Calculated properties

B3LYP-D4/C-PCM gives the transition state in the aqueous cleavage of the Ti-O bond of TiF3-OTi(OH)3 (a cluster model of TiO2) by OH⁻ (3 further explicit waters, etchant at 1 mol/L, hydrolysis; at this point: Ti-O breaks) a Ti(central)–O(leaving) bond length of 3.182 Å and an imaginary frequency (absolute value) of 73 1/cm.
HSE06 predicts that a carbon-for-boron substitution in B1 N1 [F-43m, no. 216] (charge 0, spin 1/2, about C3v symmetry, nucleus: N with 3 B at 1.49 Å, 2.04 Å from the atom with the most spin) (remark: this charge is never the stable one) has an isotropic part of the nitrogen-14 hyperfine tensor of 78.6 MHz, a nitrogen-14 anisotropic hyperfine parameter (A∥ − a)/2 of 10.8 MHz, a quadrupolar coupling constant CQ for nitrogen-14 of -1.46 MHz, an asymmetry parameter of the electric-field-gradient (EFG) tensor of 0.00, a N↑ − N↓ in the atom's Voronoi cell of 0.194 electrons and a s-orbital spin population in the atom's PAW sphere of 0.027 electrons.
transition-state theory on optB88-vdW//r²SCAN+rVV10 gives tricarbonyl(trimethylenemethane)ruthenium adsorbed on a full inhibitor layer of acetic acid (bound by AcOH + NH2* → C2H3O2* + NH3; 4.3 per nm²) on amorphous Si3N4 with 4.3 NH2 and 4.3 NH per nm² (1.16 nm² cell, gas at 10 Pa) (remark: not checked against measurements; one patch of a glass that a learned potential made; the slab has a lower form; with estimated vibrations) a log₁₀ of the equilibrium fractional surface coverage of the undissociated molecule at 250 °C, reactions excluded of -6.5.
r2SCAN gives an O atom (bonded to 2 Ga and 1 Zn; 2.71 Å from the defect) at interstitial H (charge -1; as H on metal; nearest metals Ga at 1.6 Å, In at 2.1 Å, Zn at 2.6 Å, Zn at 3.2 Å and Zn at 3.3 Å) in amorphous InGaZnO4 (cooled at 3 K/ps) (remark: such values missed their lab check; a learned potential made the glass; usually not the lowest form at this charge; includes a lasting rearrangement of the glass) a C_Q(¹⁷O) of 5.13 MHz and an EFG tensor asymmetry of 0.12.
PBEsol on r²SCAN+rVV10 geometries gives a short-circuited metal-ferroelectric-metal capacitor with (001)-oriented Pca21 Hf0.5Zr0.5O2 and RuAl(110) electrodes (8 cation planes thick, ordered alloy, CsCl-type RuAl strained to fit the film, abrupt single-domain model, polarization counted from cubic fluorite, polarized from bottom to top, with one O moved from the film's outermost layer into the electrode at the bottom interface, one per 79 Å², neutral cell) (remark: not checked against measurements; an unfinished lab check has two electrodes in the wrong order) a total-energy change for uptake of that oxygen atom by the electrode of 2.37 eV.
ωB97M-V/SMD//B3LYP-D4 gives TS2 for Y–O bond cleavage in Y(OH)2(H2O)-OY(OH)2(H2O) (Y2O3 cluster model) by aqueous HF2⁻ (3 further explicit waters, etchant at 1 mol/L, a path on which the metal first binds the new group; at this point: Y-F forms) a Wiberg bond order between the central Y and the leaving O of 0.42, an IAO partial charge of the central Y of 1.54 e, an IAO charge on the leaving O of -0.86 e and a WBI of the forming Y–F bond of 0.10.
HSE06 at r²SCAN's lattice gives Na on Zn's site next to interstitial H in wurtzite ZnO [P63mc] (charge 0, Cs symmetry, local vibrational mode: the highest of 4, mainly a stretch of O-H) a harmonic vibrational frequency of 3661 1/cm.
PBEsol (partly with r²SCAN force constants) + T-matrix and Boltzmann transport predicts that a bismuth-for-carbon substitution in 4H-SiC (4H phase, 1×10²⁰ cm⁻³ defects on C h sites, charge state +1, without free-carrier scattering) (remark: the same calculation in r2SCAN missed its lab check on dopants that give free carriers; the defect's scattering is probably a little low; from a small supercell, whose images affect the defect strongly) has a lattice thermal conductivity perpendicular to the c axis at 300 K of 120 W m⁻¹ K⁻¹ and a lattice thermal conductivity along the c axis at 300 K of 109 W m⁻¹ K⁻¹.
transition-state theory on HSE06-D3(BJ)//r²SCAN+rVV10 predicts that tris(acetylacetonato)ruthenium adsorbed on amorphous TiO2 film surface with an areal OH density of 4.1/nm² (slab cell with a surface area of 1.46 nm²) (remark: not checked against measurements; a lower, reacted state exists; one patch of a glass that a learned potential made) has a kB T² d ln k_des/dT for molecular desorption at 250 °C of 1.59 eV, a log10 of the molecular desorption rate constant in s⁻¹ at 150 °C of 1.5, a log10 of the molecular desorption rate constant in s⁻¹ at 250 °C of 5.1, a log10 of the molecular desorption rate constant in s⁻¹ at 350 °C of 7.6 and a log10 of the molecular desorption rate constant in s⁻¹ at 450 °C of 9.3.
ωB97M-V/SMD//B3LYP-D4 gives the reaction of GaF2(H2O)–OGa(OH)2(H2O) (model compound for Ga2O3) with HF and the H3O⁺ ion that cleaves the Ga–O linkage in water (pathway with the new ligand coordinating to the metal first, 3 additional explicit waters, preformed etchant complex at 1 mol/L) (remark: this method missed its lab check; the metal has fewer neighbors than in many solids, so may react far more easily than its film; the metal may hold too few waters; ωB97M-V's barriers on metals are below measured ones; forms with a further bridge, which can be much lower, were left out) a ΔG‡ at 25 °C (maximum rise in G from the reactants or any prior minimum) of 40.3 kJ/mol and a base-10 logarithm of the per-bond Eyring rate in s⁻¹ at 25 °C and a pre-associated etchant concentration of 1 mol L⁻¹ of 5.7.
r²SCAN+rVV10 gives V/N co-substituted tetragonal Hf0.5Zr0.5O2 of space group P42/nmc, with V on 6.25% of cation sites and N on 3.12% of anion sites (σ = 0, single SQS configuration, Hf15Zr15V2O62N2) an effective coordination number of oxygen of 3.1, an average bond length of O of 2.112 Å, an effective coordination number of nitrogen of 1.0 and an average bond length of N of 1.692 Å.
r²SCAN+rVV10 predicts that the reaction O-H* + MoO2Cl2 → O-MoO2Cl* + HCl (first ligand exchange) on GaN(0001), with OH on three in four of the top Ga atoms and H2O on the rest (lateral cell area of 1.05 nm²) (remark: this method missed its lab check on barriers; a higher saddle may lie on the way; a lower path may exist; other bonds change too; the polar slab has an unscreened field) has a transition-state energy relative to the adsorbed state of 1.77 eV, a TS energy vs. separated reactants of 0.41 eV, an activation energy of the reverse reaction starting from the adsorbed products of 1.03 eV and a maximum uphill energy along the full pathway through desorption, from any state to any later one of 1.77 eV.
HSE06 on r²SCAN geometries predicts that an O atom (bonded to 3 In; 2.86 Å from the defect) at an O vacancy (charge +2; the missing O was bonded to 2 In and 1 Ga; nearest metals In at 2.2 Å, Ga at 2.3 Å, In at 2.6 Å, In at 3.0 Å and Ga at 3.4 Å) in amorphous 3:2:1 indium-gallium-zinc oxide (remark: such values missed their lab check; a learned potential made the glass) has a C_Q(¹⁷O) of 5.62 MHz.
r²SCAN-D4/SMD//B3LYP-D4 gives HF-promoted aqueous Si–Br hydrolysis in SiH2(SiH3)–Br (a model cluster for Si after halogen etching) (with 3 extra explicit water molecules and 1 M etchant, via an associative route) (remark: this method missed its lab check; no saddle was found, so a constrained structure stands in for it) an activation free energy from the separated reactants to the first transition state (Si–O bond formation) at 25 °C of 31.7 kJ/mol.
r²SCAN with HSE06 band edges gives a chlorine-for-carbon substitution in B4 C1 [Cm, no. 8] (Wyckoff 2a site with 4 B neighbours, mean distance 1.56 Å, under the most favourable growth conditions, Δμ_Cl = -1.49 eV and Δμ_C = -0.55 eV relative to the elemental phases) (remark: not converged with the cell's size; not checked against measurements) a formation energy E_f of the defect with charge +2 for a Fermi level at the top of the valence band of 4.42 eV, a formation energy E_f of the defect with charge +1 for a Fermi level at the top of the valence band of 5.70 eV, a formation energy E_f of the defect with charge 0 for a Fermi level at the top of the valence band of 7.90 eV, a formation energy E_f of the defect with charge -1 for a Fermi level at the top of the valence band of 11.12 eV, a formation energy E_f of the defect with charge -2 for a Fermi level at the top of the valence band of 14.18 eV and a midgap formation energy of 7.60 eV.
RPBE//rev-vdW-DF2 gives hydrogen adatom on boron-precovered iridium (111) (23.3 × 10¹⁴ B atoms/cm²) (lateral cell area: 1.03 nm²) (remark: the same calculation in rev-vdW-DF2 missed its lab check on clean surfaces; the search may have missed a lower arrangement of the layer) a formation energy referenced to gas-phase H2 of -0.66 eV and an E_ads − E_ads(clean surface), positive if weaker of -0.29 eV.
HSE06 ΔSCF on r²SCAN geometries gives an interstitial fluorine atom complexed with a germanium-for-zirconium substitution in monoclinic ZrO2 [P21/c, no. 14] (charge -1, on the O site with 3 Zr at 2.05 to 2.16 Å, atom: Ge with 5 O at 1.81 to 2.28 Å, part of the defect) (remark: such values missed their lab check) a Ge 2p XPS chemical shift vs. Ge on the Zr site (q = 0) of 0.14 eV.
ωB97M-V/SMD//B3LYP-D4 predicts that the aqueous cleavage of the Si-N bond of Si(OH)3-NHSiH3 (a cluster model of silicon nitride) by OH⁻ with N(CH3)4⁺ (3 further explicit waters, etchant at 1 mol/L, its parts already together, associative path) (remark: this method missed its lab check) has a product complex (PC) electronic energy relative to infinitely separated reactants of -111.0 kJ/mol.
r²SCAN with a full core hole gives an O atom (of a hydroxyl; neighbours Ga at 2.00 Å (which has 6 O), Ga at 2.00 Å (5 O), Ga at 2.32 Å (5 O); H at 1.006 Å; 1.01 Å from the defect) at interstitial H (charge +1; as a hydroxyl; nearest metals Ga at 2.4 Å, Ga at 2.5 Å, Ga at 2.6 Å, Ga at 2.6 Å and Ga at 2.7 Å) in a-Ga2O3 (remark: such values missed their lab check; a learned potential made the glass) an oxygen K-edge absorption threshold shift ΔE relative to the same atom in the absence of the defect of 0.93 eV and a shift in the center of gravity of the O K-edge absorption relative to the same atom without the defect of 0.60 eV.
transition-state theory on HSE06-D3(BJ)//r²SCAN+rVV10 gives the reaction O-H* + RuCpEt(CO)2 → O-RuEt(CO)2* + CpH (RuCpEt(CO)2 = dicarbonyl(cyclopentadienyl)(ethyl)ruthenium) at a full inhibitor layer of bis(dimethylamino)dimethylsilane (bound by SiMe2(NMe2)2 + H* → SiC4H12N* + C2H7N; 0.7 per nm²) on methyl-functionalized amorphous SiO2 (model of SiOCH) with 2.8 Si-CH3/nm² and 1.4 OH/nm² (cell footprint 1.45 nm², gas pressure set to 10 Pa) (remark: not checked against measurements; one patch of a glass that a learned potential made; the slab may have a lower form; with estimated vibrations) an Ea(from adsorbed state, 250 °C) in the Arrhenius rate law of 1.76 eV, a lg(k/s⁻¹) for the reaction starting from the adsorbed state, 250 °C of -4.6, a common logarithm of the rate coefficient for the reverse process (per second) at 250 °C of 10.6, an Ea for desorption of the gaseous product (Arrhenius, 250 °C) of 0.74 eV, a log10[k_des(product) (s⁻¹)] at 250 °C of 10.4 and a log10 of the fraction of impinging molecules that react at 250 °C of -17.1.
PBEsol ΔSCF on r²SCAN+rVV10 geometries predicts that a Zr atom (in C6H18N3Zr; bonded to 3 N, and to 3 O of the surface) of the adsorbed product of the step O-H* + Zr(NMe2)4 → O-Zr(NMe2)3* + HNMe2 on hydroxylated α-Al2O3(0001), with 15.3 bridging OH per nm² (coverage 0.73 per nm²) (remark: not checked against measurements; the product may have lower forms; less sure for a transition metal in a compound) has a core-level Zr 3d5/2 binding-energy shift (relative to Zr bonded to 4 N in gaseous Zr(NMe2)4) of -0.70 eV.
ωB97M-V//ωB97X-D3(BJ) gives dissociative electron ionisation of an isolated SiHClI molecule into SiHCl⁺, atomic iodine and 2 outgoing electrons (remark: not checked against measurements) a 0 K thermochemical limit for the reaction of 10.84 eV.
r²SCAN+rVV10 predicts that a gain peak (mostly the Si-H stretch of SiH bonded to two Ge and Si) in the infrared difference spectrum (after less before, reacting groups only, field normal to the surface, 20 cm-1 line width) of the step Si-H* + Hf(NMe2)4 → Si-Hf(NMe2)3* + HNMe2 on Si0.5Ge0.5(100)-(2×1), with one H on each dimer atom (1.2 nm² cell) (remark: not checked against measurements; this method's intensities are noisy on Si and Ge, and weak ones by twofold or more; one random arrangement of the alloy; the product may have lower forms) has a gain in integrated IR intensity per cell, taken as that of one line of matching height of 30 km/mol.
CCSD(T)//ωB97X-D3(BJ) predicts that the reaction Ga(OH2)(g) → Ga(g) + H2O(g) (remark: not checked against measurements) has a D_0 of 0.16 eV.
r²SCAN+rVV10 on rescaled rev-vdW-DF2 geometries gives outward S diffusion at Al(111) (absorbed S (up to 2.15 Å deep) to adsorbed, each in its lowest-energy site, 2.0 atoms/nm²) (remark: not checked against measurements; a host atom moved far off its site) an energy barrier for the entire pathway, neglecting zero-point vibrational energy of 0.10 eV.
HSE06+rVV10 on r²SCAN+rVV10 geometries gives one Zn atom on a free-standing h-BN sheet, one layer thick, with a 21.8° grain boundary built from 5-7 dislocation cores with B-B bonds (adatom arriving from the upper side, at its relaxed position, 96-atom periodic layer) (remark: the cell has a second, opposite boundary) an E_HOMO − E_vac (atom side) of -5.78 eV and an E_LUMO − E_vac (atom side) of -2.12 eV.
RPBE//rev-vdW-DF2 predicts that the Al(CH3)3Cl adsorbate on Cu(111) (remark: the same calculation in rev-vdW-DF2 missed its lab check) has a formation energy w.r.t. Al(s) + CH4(g) + HCl(g) + H2(g) of 1.66 eV.
ωB97M-V/SMD//B3LYP-D4 gives H2SO4-mediated Ge–O cleavage of Ge(OH)3-OSiH3 in water (cluster model for the oxide of SiGe) (1 M pre-complexed etchant, +3 explicit H2O, associative route) (remark: this method missed its lab check) an electronic energy of the pre-reaction complex with respect to the separated reactants of -58.3 kJ/mol, a TS1 electronic energy relative to infinitely separated reactants (Ge-O bond forming, H transferring) of -22.4 kJ/mol, a ΔEel (separated reactants → INT1 adduct) of -60.3 kJ/mol, a relative electronic energy of TS2 (H transfer, separated reactants as zero) of -31.2 kJ/mol, an electronic energy ΔE of intermediate 2 (adduct) referenced to the free reactants of -35.1 kJ/mol and a ΔE(TS3, H transfer) relative to isolated reactants of -26.7 kJ/mol.
LAK on r²SCAN geometries gives 4H-SiC (P63mc) with Al on 1.56% of the C sites (7.6×10²⁰ cm⁻³) (periodic array of neutral dopants, site beside 4 Si (hexagonal), at the undoped r2SCAN lattice, site symmetry 3m, no spin-orbit coupling) (remark: not checked against measurements; another form is close in energy, and other methods may prefer it) a doping-induced energy shift of the lowest sublevel of the split minority-spin conduction band minimum of -0.134 eV, a spectral weight of the lowest level of the split conduction band edge (minority spin) of 29 %, an energy shift on doping of the second-lowest component of the split conduction band minimum in the minority-spin channel of 0.028 eV and a minority-spin spectral weight of the second-lowest level of the split conduction band edge of 66 %.
ωB97M-V/C-PCM//B3LYP-D4 predicts that the aqueous-phase reaction between NH3 and Si(OH)(OSiH3)3 forming Si(NH2)(OSiH3)3 and H2O (un-ionized molecules at 1 M in pure water, without explicit solvation) (remark: checked against only a few measurements) has a ΔG_rxn at 25 °C of 50.6 kJ/mol.
RPBE gives interstitial O at the basal ⟨a⟩ edge dislocation in Co [P63/mmc] (Burgers vector 1/3⟨11-20⟩, line along ⟨1-100⟩, glide plane (0001), one defect per 8.7 Å of line) a dNN(O) at the dislocation core of 1.94 Å, a Löwdin charge on O at the dislocation core of -0.91 e, a Hirshfeld magnetic moment of O at the dislocation core of 0.20 μB, a distance from the dislocation core center to the most stable site of 3.7 Å and a percentage excess in Voronoi volume at its preferred site in the pristine core of 5.1 %.
r2SCAN gives O bound to the Al vacancy in Al3 Nb1 [I4/mmm, no. 139] (minimum-energy V_Al site, O neighbors: 4 Al + 1 Nb, incl. E_f(V_Al), μ_O from H2O consumed and H2 formed, μ_Al from elemental Al) (remark: not checked against measurements) a dissolution energy neglecting zero-point vibrations of 2.75 eV and a zero-point-corrected energy of solution ΔE_sol of 2.52 eV.